We ran HSE06 hybrid DFT on polar orthorhombic (Pca21) ZrO2 with N on 3.12% of the anion sites and H on 3.12% of the anion sites (0 GPa, relaxed Zr32O60N2H2 supercell, single domain, 1-axis on the long axis, 3-axis on the polarization vector as defined from cubic fluorite) (remark: not checked against measurements) and found that its piezoelectric modulus e33 is -1.00 C m⁻², its piezoelectric modulus e31 is -1.76 C m⁻², its piezoelectric modulus e32 is -1.63 C m⁻², its piezoelectric modulus e15 is -0.28 C m⁻² and its piezoelectric modulus e24 is 0.58 C m⁻².
When gaseous MoCl2(NCMe) (name: (acetonitrile)dichloromolybdenum) is calculated with PBE0-D3(BJ)//ωB97X-D3(BJ) (remark: not checked against measurements; a ground state's spin is unsure), the electron affinity E(optimized neutral) − E(optimized anion) is 1.68 eV and the vertical detachment energy of the anion is 2.38 eV.
When Zr(NMe2)4 adsorbed on W(110), with half a layer of O in threefold hollows (2×1) (molecular adsorption, coverage 0.88 nm⁻²) is calculated with r2SCAN+rVV10 (remark: partly dissociated, with a bond stretched by over 18%), the E_def(surface) is 0.80 eV, the distortion energy of the adsorbate, E_dist,ads is 2.89 eV, the interaction energy (E_int) of the distorted fragments, adsorbate and surface is -6.79 eV and the non-local dispersion part of the adsorption energy is -1.41 eV.
When an O atom (bonded to 1 In and 2 Zn; 2.95 Å from the defect) at interstitial H (charge +1; as a hydroxyl; nearest metals In at 2.6 Å, In at 2.6 Å, In at 3.0 Å, Ga at 3.2 Å and In at 3.8 Å) in amorphous multicomponent oxide with In, Ga and Zn cations in a mole ratio of 3:1:1 is calculated with LAK on r2SCAN geometries (remark: such values missed their lab check; a learned potential made the glass; the sign means little, as η is near 1), the ¹⁷O NMR quadrupolar coupling parameter C_Q is 3.60 MHz.
We ran PBEsol ΔSCF on r2SCAN+rVV10 geometries on a C atom (in C3H6O2; bonded to 2 O and C, and to C of the surface) of reacted EtCOOH (turned into C4H9O2 (with CH3 from the slab, on Si)) on amorphous SiO2 with a surface Si-CH3 density of 4.1 nm⁻² (adsorbed at a surface density of 0.69 × 10¹⁴ per cm²) (remark: its lab check passed, but had no case like this; one small patch, and a learned potential made the glass; other products may be lower) and found that its C 1s core-electron binding energy (CEBE) from the adsorbate-free substrate's vacuum level on a scale anchored to one measured line is 293.05 eV.
When randomly placed interstitial O atoms in PtSi in Pnma (12.0 per 100 lattice sites) is calculated with GGA-PBEsol (remark: the perfect host distorts too; the lattice partly rebuilt itself on relaxing; a cell changed shape, which a film might not allow; not fully relaxed), the mass per unit volume is 11.4 g/cm³ and the (V − V_perfect)/V_perfect at equal number of lattice sites (uncertainty ≥ 0.5 pp) is 10.7 %.
When a 5-atom Ir cluster on CH3-terminated Si(111), with one CH3 per top-layer Si atom (most stable structure located, not reacted with the substrate) is calculated with GGA-PBEsol (remark: the same calculation in r2SCAN+rVV10 missed its lab check; may include a change of the surface itself; an atom lies within the surface; includes the cost of raising sunken adatoms to the surface; rests on an intact structure that is metastable against reacting with the surface), the E_b/n relative to isolated adatoms (positive = attractive) is -0.14 eV and the binding energy of one atom to the rest of the adsorbed cluster, relative to an isolated adatom (positive if bound) is 0.82 eV.
When the reaction C2H2* → CHC* + H* on Ru/Si-terminated CsCl-type RuSi(110) is calculated with harmonic transition-state theory on optB88-vdW//rev-vdW-DF2 (remark: the same calculation in rev-vdW-DF2 missed its lab check on barriers), the decadic logarithm of the forward rate coefficient in s⁻¹ at 200 °C is 1.6, the decadic logarithm of the forward rate coefficient in s⁻¹ at 300 °C is 3.8, the decadic logarithm of the forward rate coefficient in s⁻¹ at 400 °C is 5.3, the common logarithm of the rate constant of the back reaction in s⁻¹ per site, at 300 °C and unit coverages is 5.6 and the log10 of the reactive sticking coefficient at 300 °C is 0.0.
We ran scalar-relativistic r2SCAN on an isolated neutral As–Sr atom pair (spin-polarized (unrestricted), lowest state found) (remark: spin-contaminated, so the true ground state's may differ) and found that its excess of α over β electrons at an interatomic distance of 0.4 Å is 1.
We ran rev-vdW-DF2 on the reaction Al(N(CH3)2)2(Me-amd)* → Al(N(CH3)2)2* + Me-amd* on Al/Ir-terminated IrAl(110) (Me-amd: N,N'-dimethylacetamidinate) (remark: this method puts whole depositions too far uphill) and found that its reaction energy with each species adsorbed separately is -0.38 eV.
We ran ωB97M-V/SMD//B3LYP-D4 on the third transition state in the aqueous cleavage of the Si-P bond of SiH2(OH)-PH2 (a cluster model of phosphorus-doped silicon) by F⁻ (3 further explicit waters, etchant at 1 mol/L, associative path; at this point: H transfer) and found that its IAO atomic charge at the Si centre is 1.42 e and its IAO-derived partial atomic charge on the P being displaced is -0.45 e.
We ran PBEsol on r2SCAN geometries on Al on Co's site in CoSi2 in Fm-3m (rich limits set by the pure elements or spontaneous vacancies, ignoring other compounds) (remark: not checked against measurements) and found that its Al impurity formation energy in the Co-rich limit, referenced to bulk Al is 2.57 eV and its Al impurity formation energy in the Si-rich limit, referenced to bulk Al is 0.83 eV.
When an ordered monolayer of the alcohol C4H10O (R-OH → RO* + H*, R = butyl, H* on a surface anion) on pristine m-HfO2(-111) is calculated with rev-vdW-DF2 (remark: this kind of calculation missed its lab check; at one density or more, protons moved, so the layer isn't quite the equation's product), the molecular surface concentration (2.29 or 4.58, whichever has the lower energy per molecule) is 2.29 molecules/nm².
We ran scalar-relativistic ωB97M-V on an isolated pair of neutral P and Cr atoms (lowest electronic state found, relative to the separate atoms) (remark: not checked against measurements) and found that its interaction energy at a separation of 0.2 Å is 6985.7 eV, its interaction energy at a separation of 0.25 Å is 4475.3 eV, its interaction energy at a separation of 0.3 Å is 2965.5 eV, its interaction energy at a separation of 0.35 Å is 2010.1 eV, its interaction energy at a separation of 0.4 Å is 1411.2 eV and its interaction energy at a separation of 0.45 Å is 1023.6 eV.
When Cl incorporated on the As sublattice in gallium(III) arsenide (GaAs) (charge q = 0, with off-site relaxation of Cl, n_def = 1×10²⁰ cm⁻³) is calculated with HSE06 (partly with r2SCAN force constants) + T-matrix and Boltzmann transport (remark: the same calculation in r2SCAN missed its lab check; rough, as an atom is too loosely held to be harmonic), the κ_lat(200 K) is 16.5 W m-1 K-1, the κ_lat(400 K) is 11.3 W m-1 K-1 and the κ_lat(600 K) is 8.81 W m-1 K-1.
We ran HSE06 + Boltzmann transport with a constant mean free path on ScPdGe in P-62m (r2SCAN structure) (remark: not checked against measurements) and found that its three-axis-averaged transverse orbital Δρ/ρ(0) at Bℓ = 100 T nm (ℓ the mean free path) is 1.9 %, its three-axis-averaged transverse orbital Δρ/ρ(0) at Bℓ = 1000 T nm (ℓ the mean free path) is 45 %, its orbital Δρ_∥/ρ_0 averaged over three axes at Bℓ = 100 T·nm is 1.0 % and its orbital Δρ_∥/ρ_0 averaged over three axes at Bℓ = 1000 T·nm is 20 %.
When tricarbonyl(cycloheptatriene)molybdenum adsorbed on a full inhibitor layer of acetylacetone (enol) (bound by Hacac + NH2* → C5H7O2* + NH3; 3.4 per nm²), less one molecule per cell, on a-Si3N4 with an areal density of 4.3 per nm² for NH2 and 4.3 per nm² for NH (1.16 nm² periodic slab, gas held at 10 Pa) is calculated with transition-state theory on optB88-vdW//r2SCAN+rVV10 (remark: not checked against measurements; one patch of a glass that a learned potential made; the slab has a lower form; with estimated vibrations), the lg θ_eq for molecular adsorption at 250 °C, with no reactions considered is -4.7.
We ran HISS on a vacancy on the Zr sublattice in monoclinic zirconium dioxide (total magnetic moment 1 μB for q = -3 and 0 μB for q = -4) (remark: one charge is never the lowest (negative U); the host also self-traps holes; such values missed their lab check) and found that its classical (Franck-Condon) emission energy for radiative hole capture at charge -4 is 0.74 eV and its Franck-Condon photoionization energy for hole release from charge -3 is 4.16 eV.
We ran transition-state theory on optB88-vdW//r2SCAN+rVV10 on the reaction Hf(NMe2)4 → C8H23HfN4* + H* (by C-H scission; Hf(NMe2)4 = tetrakis(dimethylamido)hafnium) at a full inhibitor layer of 3-hexyne (bound by hexyne → C6H9* + ½ H2; 2.7 per nm²) on bare Cu(111) surface (1.48 nm² periodic slab, gas held at 10 Pa) (remark: not checked against measurements; a product has no bond to the surface, and might desorb; an unconfirmed saddle; the inhibitors move aside, over an unknown barrier; with estimated vibrations) and found that its log10 of the backward rate constant (s⁻¹) at 250 °C is 12.3.
When the gas-phase protolysis Mo(CH2CHCH2)Cp(CO)2 + N2H4 → Mo(NH2NH)Cp(CO)2 + CH3CHCH2 is calculated with ωB97M-V//ωB97X-D3(BJ), the Eckart tunneling correction factor for the highest transition state at 100 °C is 1.8, the Eckart tunneling correction factor for the highest transition state at 200 °C is 1.4, the Eckart tunneling correction factor for the highest transition state at 300 °C is 1.3 and the Eckart tunneling correction factor for the highest transition state at 400 °C is 1.2.
We ran PBE0-D3(BJ) on the gas-phase reaction ZnMe(nBu) → ZnMe + nBu and found that its Zn-L bond length in the reactant (L = leaving ligand, bound through C) is 1.942 Å, its total Wiberg-Mayer bond order to the leaving ligand is 0.55, its relaxed force constant of the bond that breaks is 216 N/m, its total Bader charge of the departing ligand in the reactant complex is -0.39 e and its electronic dissociation energy to frozen fragments is 326 kJ mol⁻¹.
We ran r2SCAN+rVV10 on EtOH adsorbed on Si0.5Ge0.5(100)-(2×1), with one H on each dimer atom (coverage 0.82 per nm², intact) (remark: not checked against measurements; one random arrangement of the alloy) and found that its electronic adsorption energy ΔE_ads, exothermic negative is -0.35 eV.
When tetragonal (P42/nmc) Hf0.5Zr0.5O2 with La on 3.12% of the cation sites, Y on 3.12% of the cation sites and compensating vacancies on 1.56% of the O sites (stress-free, one quasi-random Hf15Zr15LaYO63 cell) is calculated with DFT-LDA (remark: not checked against measurements; the tetragonal cell is distorted, and is tetragonal only on average), the shortest axis of the pseudocubic unit cell is 5.059 Å, the second-longest pseudocubic lattice parameter is 5.060 Å and the pseudocubic long-axis length is 5.120 Å.
We ran r2SCAN+rVV10 on V_O near the a-ZrO2/a-SiO2 interface (1.2 Å into the amorphous ZrO2 from interface 1, total charge 0, reaction: the O vacancy + H2 → 2 H on its cations) (remark: one path at one site in one model; the bonds that change differ from those named; the H2 is bound to the site; may include a change elsewhere in the stack; not checked against measurements) and found that its E_a (forward) is 0.07 eV, its reverse energy barrier is 1.64 eV and its reaction energy (negative = exothermic) is -1.57 eV.